Simulation summary

1. amorphous InGaZnO4, In atom (bonded to 4 O and 1 H; to 6 O without the defect; 1.91 Å from the defect) at an O vacancy holding one H (charge -1; as H on metal; the missing O was bonded to 3 In and 1 Zn; nearest metals In at 2.1 Å, Zn at 2.3 Å, In at 2.5 Å, In at 2.8 Å and Ga at 3.0 Å): LAK on r2SCAN geometries (remark: such values missed their lab check, which had only other elements; a learned potential made the glass; it may ionize in a larger cell; metals trap two of the electrons, and in HSE06 such forms are almost never as stable as charge +1; includes a lasting rearrangement of the glass; the sign means little, as η is near 1) nuclear quadrupole interaction constant C_Q(¹¹⁵In) -247 MHz
2. cubic aluminium phosphide, nickel interstitial: r2SCAN with HSE06 band edges (remark: a lower state may be missing; a further charge may be stable; a charge may not be stable) q_max (stable charge states) 2 e
3. gaseous HfMeCl, name: chloro(methyl)hafnium: CCSD(T)//ωB97X-D3(BJ) (remark: not checked against measurements) vertical detachment energy of the anion 1.05 eV
4. isolated neutral Ne–Cd atom pair, minimum-energy electronic state among those found: scalar-relativistic r2SCAN highest occupied orbital eigenvalue ε_H at 1.8 Å -4.91 eV, highest occupied orbital eigenvalue ε_H at 2 Å -5.16 eV, highest occupied orbital eigenvalue ε_H at 2.2 Å -5.35 eV, highest occupied orbital eigenvalue ε_H at 2.4 Å -5.50 eV, highest occupied orbital eigenvalue ε_H at 2.6 Å -5.61 eV, highest occupied orbital eigenvalue ε_H at 2.8 Å -5.69 eV
5. gas-phase reaction VH4 + NH3 → VH3(NH2) + H2: ωB97M-V//PBE0-D3(BJ) (remark: not checked against measurements) enthalpy of reaction at 298 K -127.4 kJ mol⁻¹, Gibbs free energy change of the reaction at 298 K and 1 bar -123 kJ mol⁻¹, Gibbs free energy change of the reaction at 500 K and 1 bar -121 kJ mol⁻¹, Gibbs free energy change of the reaction at 700 K and 1 bar -121 kJ mol⁻¹
6. amorphous In-Ga-Zn-O (In:Ga:Zn = 2:1:1), metal with a share of the trapped electrons at an O vacancy (charge 0): HSE06 ΔSCF on r2SCAN geometries (remark: not checked against measurements; a learned potential made the glass; some sites may ionize in a larger cell; some sites include a lasting rearrangement of the glass) average In 3d binding energy shift for 29 sites occupied by In, with respect to the In average in the defect-free film -0.31 eV, lower end of the range of In 3d binding-energy shifts ΔE_b at 29 In sites (zero at the In mean of the film without defects) -1.03 eV, In 3d core-level shift (CLS) from the mean In 3d BE of the defect-free film, maximum across the 29 sites that are In 0.13 eV, 1σ of the In 3d CLS (N = 29 sites with In as that atom) 0.28 eV, mean In 3d binding energy of the 5 sites bound to 3 O minus that of all In atoms in the defect-free film -0.29 eV, mean In 3d binding energy of the 16 sites bound to 4 O minus that of all In atoms in the defect-free film -0.23 eV
7. the reaction HCOO* → CO2* + H* on W(110): rev-vdW-DF2 (remark: not checked against measurements) ΔE of reaction with adsorbates at infinite separation -0.17 eV
8. hexagonal aluminium nitride (P6₃mc, #186), struck N lattice atom, wurtzite phase, 20.6 eV PKA bonded to 4 Al, 192 atoms, T = 0 K, launched ~3° off [11-20] and 38° off the vector to a bonded neighbor, aimed to miss the N atom 3.1 Å ahead by 0.2 Å, one MD run: RPBE on r2SCAN geometries (remark: not checked against measurements) trajectory's peak potential energy above that of the defect-free crystal 16.15 eV
9. 5-cation-layer unsupported (110) slab of polar Pmn2_1 HfO₂, planes indexed in a 3.4 × 5.1 × 3.8 Å lattice, strained by -3% along both in-plane axes, bare surfaces: r2SCAN+rVV10 (remark: not checked against measurements) average nearest-neighbour bond length in cation plane 1 counted inwards from the surface (mean of upper and lower faces) 2.105 Å, average nearest-neighbour bond length in cation plane 2 counted inwards from the surface (mean of upper and lower faces) 2.109 Å, average nearest-neighbour bond length in cation plane 3 counted inwards from the surface (mean of upper and lower faces) 2.108 Å
10. bare Ru(0001) vs. amorphous Si₃N₄, NH₂ and NH densities 4.3 and 4.3 nm⁻², initial uptake of bis(ethylcyclopentadienyl)ruthenium after the inhibitor 1,3-dimethylimidazol-2-ylidene (100 Pa; a full layer wherever it stays), partial pressure of the precursor: 10 Pa: transition-state theory on r2SCAN+rVV10 (no better than guessing on published processes) (remark: this method missed its lab check on sticking probabilities; first steps on ideal surfaces, not a film's selectivity; one patch of a glass that a learned potential made; the slab has a lower form; this approach missed its lab check on selectivity; uptake on Ru(0001) is rough; uptake on Si3N4 is rough) log10 of the uptake rate ratio of Ru(0001) to Si₃N₄ at 150 °C -4.5, log10 of the uptake rate ratio of Ru(0001) to Si₃N₄ at 250 °C -3.7, log10 of the uptake rate ratio of Ru(0001) to Si₃N₄ at 350 °C -3.1
11. hexagonal lanthanum(III) oxide, vacancy on the lanthanum sublattice, overall spin moment 0 μB when the defect charge is -1, 1 μB when it is -2, metastable arrangement when it is -2: DFT-r2SCAN (remark: one charge is never the lowest (negative U)) offset ΔQ of the potential energy curve minima for charge states -1 and -2 4.93 amu^½ Å, maximum atomic displacement between charge states -1 and -2 0.84 Å
12. cubic zinc telluride (F-43m, #216), substitutional N on the Te site at the (111) intrinsic stacking fault, net charge -1 e: DFT-r2SCAN (remark: not checked against measurements) dopant segregation energy at the site closest to the fault plane, taken from the side of the polar fault with the lower dopant energy, negative values meaning segregation is favored 0.066 eV, minimum segregation energy over sites near the planar fault, for the side of the polar fault on which the defect has the lower energy, negative if bound to the fault 0.034 eV
13. elemental silicon-I, substitutional oxygen impurity, charge-neutral defect, O relaxed from the lattice site to an interstitial-like position next to a vacancy: DFT-r2SCAN O–Si distance for the 2 nearest Si atoms among the neighbors of O and of its initial site 1.69 Å, O–Si stretching force constant for the 2 nearest Si atoms among the neighbors of O and of its initial site 16.0 eV/Å², O···Si contact distance for the 3rd to 4th closest of the Si atoms adjacent to O or to its site before relaxation 3.02 Å, O–Si bond-stretching force constant (3rd to 4th closest Si atoms among the neighbours of O and of its original site) 0.2 eV/Å²
14. free-standing (011) slab of polar orthorhombic (Pca21) ZrO₂ with 12 cation layers, polar axis along c, clean surfaces, labeled by the as-cut polarization: r2SCAN+rVV10 (remark: not checked against measurements; the film left that phase as it relaxed, and what it became depends on the search) mean nearest-neighbor cation–anion distance in cation layer 7 from the polarization's positive face 2.131 Å, mean nearest-neighbor cation–anion distance in cation layer 8 from the polarization's positive face 2.128 Å, mean nearest-neighbor cation–anion distance in cation layer 9 from the polarization's positive face 2.135 Å, mean nearest-neighbor cation–anion distance in cation layer 10 from the polarization's positive face 2.123 Å, mean nearest-neighbor cation–anion distance in cation layer 11 from the polarization's positive face 2.145 Å, mean nearest-neighbor cation–anion distance in cation layer 12 from the polarization's positive face 2.117 Å
15. cubic In₃AlAs₄ (P-43m, #215), cobalt interstitial, chemically ordered alloy: r2SCAN+rVV10 (remark: a lower state may be missing) number of unpaired electrons (q = +2) 3, number of unpaired electrons (q = +1) 2, μ_Co in the PAW sphere at defect charge state q = +2 2.25 μ_B, μ_Co in the PAW sphere at defect charge state q = +1 1.84 μ_B
16. monoclinic (P21/c) Hf0.5Zr0.5O2 with Be on 3.12% of the cation sites and compensating vacancies on 1.56% of the O sites, stress-free, one quasi-random Zr16Hf15BeO63 cell: DFT (LDA) (remark: not checked against measurements) pseudocubic lattice parameter, shortest axis 5.059 Å, pseudocubic lattice parameter b_pc, with a_pc ≤ b_pc ≤ c_pc 5.154 Å, longest edge of the pseudocubic cell 5.235 Å
17. SiO₂(101) surface (α-cristobalite) bearing 4.9 OH/nm² as single silanols, reaction O-H* + SiMe3Cl → O-SiMe2Cl* + CH4 (first ligand exchange), surface supercell of 1.63 nm²: ωB97M-V//r2SCAN+rVV10 (remark: not checked against measurements) adsorption energy prior to reaction, negative for binding -0.55 eV, energy of reaction from isolated reactants to isolated products, at the best site identified -1.64 eV
18. reaction cyclo[CH2CH2CH2CH2CH2]* → cyclo[CH2CH2CH2CH2CH]* + H* on Si-terminated ZrSi2(021) (axes c < a < b): RPBE//rev-vdW-DF2 (remark: the barrier may be too low, as DFT didn't follow the whole path) transition-state level on the energy profile, with the gas-phase reactant as zero 1.70 eV
19. amorphous Si3N4 with 4.3 NH2 and 4.3 NH per nm², (1,3-cyclohexadiene)(p-cymene)ruthenium adsorbed, 1.16 nm² cell: optB88-vdW//r2SCAN+rVV10 (remark: not checked against measurements; one patch of a glass that a learned potential made; the slab has a lower form) ΔE_ads for the molecularly adsorbed state (negative = stable) -1.21 eV
20. tetragonal HfO₂ in P42/nmc with Y at 6.25% and Ce at 3.12% of the cation sites and O vacancies at 1.56% of the O sites for charge neutrality, 0 GPa, Hf₂₉Y₂CeO₆₃ quasirandom supercell, single configuration: r2SCAN+rVV10 mean Bader charge on Y atoms 2.26 e, mean Bader charge on Hf atoms 2.73 e, mean Bader charge on Ce atoms 2.42 e, mean Bader charge on O atoms -1.37 e
21. Cu adatom (single) on Cu(100), top layer Cu_3Ir in composition: r2SCAN+rVV10 (remark: the added element's arrangement is assumed) d_min(adatom–Cu) at the saddle point of the lowest-energy hopping path 2.34 Å, vertical distance above the clean surface's outermost atom at the saddle of the minimum-barrier hop 1.93 Å, net Bader charge at the saddle point of the lowest-energy hopping path 0.13 e, size of the adatom's Hirshfeld spin moment at the activated state of the easiest hop 0.00 μ_B
22. NiCl₂(10-14) plus one NiCl₂ unit, reaction Ni(py)* + 2 Cl* → NiCl2(py)(g) (py = pyridine) at the added Ni atom (originally bonded to 4 Cl), cell area 1.44 nm²: rev-vdW-DF2//r2SCAN+rVV10 (remark: not checked against measurements) etch product desorption energy 1.76 eV
23. hcp ruthenium metal, diffusion of the Pt_Ru-V_Ru complex, path: the lowest for long-range travel within one plane: DFT-PBEsol migration energy ΔE_m 2.55 eV
24. intermediate (IM) formed from RhCl₃ and SiH₂ en route to the insertion product Rh(SiH₂Cl)Cl₂ in the gas phase, singlet, both breaking and forming bonds present: r2SCAN-D4//ωB97X-D3(BJ) (remark: not checked against measurements; a ground state's spin is unsure) ΔH_298 with respect to the isolated reactants -413.1 kJ mol⁻¹